Simulation summary

| crystal | symmetry | functional | remark | energy liberated by reaction with solid H2O [eV per molecule] |
|---|---|---|---|---|
| cubic Ra2SiO4 | P213 | DFT (r2SCAN) | the crystal is unstable | 0.25 |